Simulation summary

Crystal; Symmetry; Case; Method; Remark; Result
hydroxylated m-ZrO2(001) at a bridging OH coverage of 7.5 nm⁻²; -; "surface O atom (bonded to 2 Zr, and to Hf of the adsorbate; 0.7 Å below the adsorbate-free surface's top heavy atom) beside the adsorbed product of the step O-Hf(NEtMe)3* + H2O → O-Hf(NEtMe)2(OH)* + HNEtMe (earlier: Hf(NEtMe)4 binds at O-H and loses NEtMe as HNEtMe), 0.93 nm⁻² coverage"; HSE06 ΔSCF on r2SCAN+rVV10 geometries; "its lab check passed, but had no case like this; the product may have lower forms"; "O 1s core ionization energy (relative to the vacuum level of the surface with no adsorbate, calibrated using one experimental peak) 534.60 eV; ΔEB(O 1s) relative to the substrate line -0.45 eV"
SiO2; -; lattice O atom given an initial recoil energy, α-quartz lattice, CN = 2 (Si), N_atoms = 180, T = 0 K, angle of recoil to one of the atom's bond axes (toward that neighbor) ≈ 3°, to an outward bond vector = 3°, to the c axis = 71°, impact parameter b = 0.1 Å for Si at 1.6 Å along the recoil direction, E_PKA = 51.4 eV, single run; r2SCAN molecular dynamics; the pseudopotentials are a few % off in the closest collision; "time to peak potential energy 58.2 fs; displacement of the primary knock-on atom from its lattice site at maximum potential energy 2.41 angstrom; minimum O–O pair separation r_min attained in the simulation box 1.38 angstrom; minimum O–Si pair separation r_min attained in the simulation box 0.95 angstrom; minimum Si–Si pair separation r_min attained in the simulation box 1.86 angstrom"
amorphous indium zinc oxide with an atomic In:Zn ratio of 2:1; -; "In atom (neighbours O at 2.06, 2.13, 2.20 and 2.21 Å; H at 1.77 Å; nearest metal Zn at 3.24 Å; 1.77 Å from the defect) at an O vacancy holding two H (charge +2; as one H on metal and a hydroxyl; the missing O was bonded to 4 In; nearest metals In at 2.1 Å, In at 2.3 Å, In at 2.3 Å, In at 2.7 Å and Zn at 3.7 Å)"; LAK on r2SCAN geometries; "such values missed their lab check, which had only other elements; a learned potential made the glass"; "C_Q(¹¹⁵In) -237 MHz; η (EFG) 0.17"
amorphous indium gallium zinc oxide with an atomic ratio of In:Ga:Zn = 4:1:1; -; "O atom (neighbours In at 2.02 Å (which has 5 O), In at 2.03 Å (6 O), Zn at 2.09 Å (5 O); 3.99 Å from the defect) at an O vacancy (charge +2; the missing O was bonded to 4 In; nearest metals In at 2.0 Å, In at 2.6 Å, In at 2.6 Å, In at 2.7 Å and In at 3.6 Å), 1 eV broadening, energies calibrated against the measured ZnO peak"; r2SCAN with a full core hole; "such values missed their lab check; a learned potential made the glass; includes a lasting rearrangement of the glass"; "O K-edge absorption onset at a cross section of 0.25 Mb 531.19 eV; intensity-weighted mean energy of the O K-edge absorption (528–548 eV) 538.43 eV; position of the 1st of 4 absorption peaks at the O K edge 534.2 eV; O K-edge XAS peak position (peak 2 of 4) 536.7 eV; O K-edge XANES peak position (peak 3 of 4) 539.1 eV; location of the 4th of 4 maxima in the O K-edge absorption cross-section 544.9 eV"
amorphous indium gallium zinc oxide with an atomic ratio of In:Ga:Zn = 1:1:4; -; "O atom (bonded to 1 In, 1 Ga and 2 Zn; 2.84 Å from the defect) at interstitial H (charge +1; as a hydroxyl; nearest metals Zn at 2.4 Å, Zn at 2.4 Å, Zn at 2.4 Å, Zn at 2.6 Å and In at 2.7 Å)"; r²SCAN; "not checked against measurements; a learned potential made the glass; includes a lasting rearrangement of the glass; without the cell's charged background, about 0.2 eV higher per unit of positive charge; with the core hole its sign may differ"; "initial-state contribution to the O 1s binding energy shift from the average over O atoms in the defect-free film 0.19 eV; O 1s binding energy shift without final-state effects, relative to the same atom in the absence of the defect -0.12 eV"
reaction SiH3CH3* → SiH2CH3* + H* on Si-terminated PtSi(011) (axes b < a < c) precovered with 3.8 CH3 per nm²; -; slab area 1.58 × 10⁻¹⁴ cm² per cell; rev-vdW-DF2; -; "Si–H distance in the transition state, breaking bond 1.71 angstrom; imaginary frequency of the transition state (magnitude, rigid slab) 241 cm⁻¹; net atomic Bader charges summed over the adsorbate in the transition state -0.21 e; ZPE correction to Ea,fwd -0.05 eV"
bare WC(0001), ending in W; -; ordered monolayer of the carboxylic acid C9H18O2 (R-COOH → RCOO* + ½ H2, R = octyl), 4.55 × 10¹⁴ molecules/cm², 1 per cell; optB88-vdW on rev-vdW-DF2 geometries; "not checked against measurements; a carboxylate has bent over, and binds through its carbon too"; average reaction energy per adsorbate (uncoated surface and gas as reference, negative = favourable) -2.89 eV
cubic diamond (carbon); -; substitutional Er dopant, net charge -1 e; r2SCAN + T-matrix; not checked against measurements; minimum resonant phonon-scattering frequency, sharp or broad, from the phase shifts δ(ω) 3.0 THz
Ge vacancy near the GeO2/Ge(001) interface; -; 7.9 Å into Ge from interface 1, 4-fold Ge-coordinated site; HSE06; "one site in one model; this method missed its lab check"; Fermi-contact term A_iso for Ge-73, atom of highest spin density, q = -1 -132.8 MHz
BAs (F-43m) at 6.25% S occupancy of the As site (2.3×10²¹ S atoms per cm³); -; periodic dopants in charge state q = 0, undoped lattice parameters from r2SCAN, w/o SOC; LAK on r2SCAN geometries; not checked against measurements; "EF − EC (rigid-band approximation, undoped host at the same electron concentration) 0.436 eV; density of states at the Fermi energy for a rigid-band model of the pristine host with equal electron density 9.3e+21 per eV per cm³"
ZrC; Fm-3m, No. 225; Au incorporated on the Zr sublattice (AuZr); RPBE on r2SCAN geometries; not checked against measurements; dissolution energy of Au with elemental bulk Au and Zr as reference states 6.79 eV
H–P bond cleavage in adsorbed PH, leaving H* and P*, on Mo5Si3(110) with Si termination; -; -; harmonic transition-state theory on r2SCAN+rVV10//rev-vdW-DF2; "the same calculation in rev-vdW-DF2 missed its lab check on barriers; the barrier may be too low, as DFT didn't follow the whole path"; "log10 of the forward rate constant in s⁻¹ at 200 °C 11.5; log10 of the forward rate constant in s⁻¹ at 300 °C 11.8; log10 of the forward rate constant in s⁻¹ at 400 °C 12.0; log10 kb (s⁻¹ per site, unit coverages) at 300 °C 5.8"
bare (110) surface of NiAl; -; ordered monolayer of the alcohol C18H38O (R-OH → RO* + ½ H2, R = octadecyl); optB88-vdW on rev-vdW-DF2 geometries; "not checked against measurements; a small difference, which magnifies errors"; energy change per molecule added on taking the packing density from 3.46 to 4.33 per nm² (negative if energy is released) -3.7 eV
amorphous indium gallium zinc oxide with an atomic ratio of In:Ga:Zn = 1:4:1; -; "O atom (of a hydroxyl; neighbours Ga at 2.08 Å (which has 6 O), In at 2.11 Å (5 O), In at 2.46 Å (5 O); H at 0.969 Å; 0.97 Å from the defect) at interstitial H (charge -1; as a hydroxyl; nearest metals In at 2.4 Å, Ga at 2.5 Å, Ga at 2.7 Å, In at 2.8 Å and In at 2.8 Å)"; r²SCAN; "not checked against measurements; a learned potential made the glass; metals trap two of the electrons, and in HSE06 such forms are almost never as stable as charge +1; includes a lasting rearrangement of the glass; without the cell's charged background, about 0.2 eV higher per unit of positive charge; with the core hole its sign may differ"; "initial-state contribution to the O 1s binding energy shift from the average over O atoms in the defect-free film 0.34 eV; O 1s binding energy shift without final-state effects, relative to the same atom in the absence of the defect 0.47 eV"
amorphous indium gallium zinc oxide with an atomic ratio of In:Ga:Zn = 10:1:1; -; "O atom (bonded to 3 In; 2.80 Å from the defect) at an O vacancy (charge +2; the missing O was bonded to 3 In and 1 Ga; nearest metals Ga at 2.2 Å, In at 2.3 Å, In at 2.8 Å and Ga at 3.9 Å)"; LAK on r2SCAN geometries; "such values missed their lab check; a learned potential made the glass; includes a lasting rearrangement of the glass; the sign means little, as η is near 1"; electric quadrupole coupling constant C_Q of the O-17 nucleus 2.17 MHz
CH2CH2I on Rh(111) with 3.0 preadsorbed PF3 per nm²; -; slab area 1.01 × 10⁻¹⁴ cm² per cell; RPBE//rev-vdW-DF2; "the same calculation in rev-vdW-DF2 missed its lab check on clean surfaces; an adsorbed state may be short-lived"; formation energy referenced to gas-phase CH4, HI and H2 2.60 eV
a Si vacancy near the interface of SiO2 on 4H-SiC(1-100); -; 3.8 Å into the 4H-SiC from interface 2, at a site bonded to 4 C; HSE06; "one site in one model; this method missed its lab check"; "E_opt(-2 → -3) above EV of 4H-SiC 3.23 eV; Franck-Condon relaxation energy in charge state -3 after the vertical transition from -2 0.36 eV; E_opt(-3 → -2) above EV of 4H-SiC 2.51 eV; Franck-Condon relaxation energy in charge state -2 after the vertical transition from -3 0.36 eV; mass-weighted displacement ΔQ between charge states -2 and -3 0.8 amu^½ Å"
amorphous indium zinc oxide with an atomic In:Zn ratio of 1:5; -; "Zn atom (bonded to 4 O; 3.84 Å from the defect) (the lower in coupling of 2 such) at interstitial H (charge -1; as a hydroxyl; nearest metals Zn at 2.0 Å, Zn at 2.3 Å, Zn at 2.5 Å, Zn at 2.5 Å and Zn at 2.8 Å)"; r²SCAN; "such values missed their lab check; a learned potential made the glass; it may ionize in a larger cell; metals trap two of the electrons, and in HSE06 such forms are almost never as stable as charge +1"; "⁶⁷Zn quadrupole coupling constant (C_Q) 13.7 MHz; η (EFG) 0.57"
α-Al2O3; -; Cl–Ca complex (ClO–CaAl), charge +1, spin 1/2, about C1 symmetry, nucleus: Al with 6 O at 1.80 to 2.04 Å, 2.01 Å from the atom with the most spin; HSE06; -; "²⁷Al nuclear quadrupole coupling constant (NQCC) 5.54 MHz; quadrupole asymmetry parameter 0.33; atomic spin population (Voronoi partitioning) -0.007 electrons; s-orbital spin population in the atom's PAW sphere -0.002 electrons; PAW-sphere p spin population of the atom -0.003 electrons; d-orbital spin population in the atom's PAW sphere -0.002 electrons"
single O atom adsorbed on Ta(100); -; -; r2SCAN+rVV10; not checked against measurements; Ead, free-atom reference (negative for exothermic adsorption) -7.899 eV
amorphous indium gallium zinc oxide with an atomic ratio of In:Ga:Zn = 1:1:2; -; "O atom (neighbours Ga at 1.90 Å (which has 4 O), Ga at 1.90 Å (4 O), Ga at 2.04 Å (4 O); 2.67 Å from the defect) at an O vacancy with one H 3.1 Å away (charge -1; as H on metal; the missing O was bonded to 2 Ga and 1 Zn; the metals nearest to the vacant site are In at 1.8 Å, Zn at 2.1 Å, Ga at 2.7 Å, In at 3.0 Å and Ga at 3.1 Å)"; LAK on r2SCAN geometries; "such values missed their lab check; a learned potential made the glass; it may ionize in a larger cell; metals trap two of the electrons, and in HSE06 such forms are almost never as stable as charge +1"; "electric quadrupole coupling constant C_Q of the O-17 nucleus 5.12 MHz; η (EFG) 0.37"
hydroxylated monoclinic HfO2(-111), with 2.3 terminal OH and 2.3 bridging OH per nm²; -; "Hf atom (in C8H18HfO2; bonded to 2 O, and to 3 O of the surface) of the adsorbed product of the step O-H* + O-Hf(OtBu)3* → (O)2Hf(OtBu)2* + tBuOH (earlier: Hf(OtBu)4 binds at O-H and loses OtBu as tBuOH), coverage 0.76 per nm²"; PBEsol ΔSCF on r2SCAN+rVV10 geometries; "its lab check passed, but had no case like this; the product may have lower forms; less sure for a transition metal in a compound"; ΔEB(Hf 4f7/2) relative to the substrate line -0.31 eV
GaN; -; vacancy–P complex (VN–PN), charge -1, Cs symmetry, local vibrational mode: the 3rd highest of 3, in a phonon gap; RPBE at r2SCAN's lattice; its lab check passed, but had no case like this; harmonic frequency ω 432 cm⁻¹
near-interface V_Ga-H defect at SiO2 on the polar faces of GaN; -; d = 3.3 Å into GaN, interface 1: Ga-polar GaN(0001)/SiO2; HSE06; "one site in one model; a metastable level; the defect moves or rebonds away from this site; an unsure charge correction; this method missed its lab check"; thermodynamic charge transition level ε(+4/+3) referenced to the GaN valence band maximum 0.58 eV
bare β-Si3N4 (0001) surface; -; "C atom (in C2H5; bonded to 3 H and C; one of 3 alike) of reacted AlEt3 (split into Al (on N) and 3 × C2H5 (on Si)), 0.67 nm⁻² coverage"; PBEsol ΔSCF on r2SCAN+rVV10 geometries; "not checked against measurements; the surface is metastable, as it has a lower form; other products may be lower"; C 1s core-level shift with respect to C bound to 3 H and one C in gas-phase triethylaluminum -0.58 eV
gas-phase dissociative electron attachment e⁻ + Te(NEt2)(OH) → Te(OH)⁻ + NEt2; -; -; B2GP-PLYP-D3(BJ)//ωB97X-D3(BJ); not checked against measurements; Eth (thermochemical, 0 K) 0.26 eV
single Co atom adsorbed on Re(0001); -; -; r2SCAN+rVV10; -; "shortest distance to an Re atom at the transition state of the lowest-barrier hop 2.40 angstrom; adatom z coordinate at the saddle point of the easiest hop, with the clean surface's topmost atom at z = 0 1.92 angstrom; q_Bader(TS), lowest-barrier hop 0.10 e; absolute Hirshfeld spin moment of the adatom at the saddle point of the easiest hop 2.21 μB"
the aqueous conversion of [InI2(H2O)4]⁺ (distorted octahedral, singlet) to [InI2(H2O)5]⁺ (pentagonal bipyramidal, singlet); -; balanced by liquid water; ωB97M-V/SMD//B3LYP-D4 with no outer waters; not checked against measurements; standard Gibbs energy change at 25 °C 24.4 kJ/mol
V_O–2H complex near the HfO2/Si(001) interface; -; in amorphous HfO2, 2.7 Å from interface 1, where the upper (001) face of Si meets HfO2; HSE06; one site in one model; integrated spin density in charge state 0 0.00 μB
a single Rh adatom at a close-packed step of Au(100); -; -; r2SCAN+rVV10; "the adatom is metastable, as it's lower once it enters or rearranges the surface; functionals disagree on its spin"; step-foot site energy referenced to the terrace -0.245 eV
SiOCH(CH3)2(a) → CH3CH(CH3)O(a) + Si(a) step on the Ti5Si3(0001) slab with a terminating layer of Si and Ti atoms; -; -; rev-vdW-DF2; "this method missed its lab check; the program warned about an electronic state"; activation energy from the adsorbed reactant 0.32 eV
single gold adatom supported on monolayer ZrS2 in the 1T phase; -; -; rev-vdW-DF2; the same calculation in r2SCAN+rVV10 missed its lab check on barriers; Ed (hopping, easiest direction) 0.245 eV